We ran rev-vdW-DF2 on the transition state for diffusion of S into the Si/Ti-terminated C54-TiSi2(131) surface (axes a < b < c, 1.4 S atoms/nm², between its most stable site on the surface and that 2.15 to 4.3 Å deep) (remark: the saddle leads to a state with a displaced host atom) and found that its height of S relative to the top atomic plane of the clean surface is -2.92 Å, its nearest S–Si separation is 2.20 Å, its nearest S–Ti separation is 2.47 Å and its S Bader charge is -1.22 e.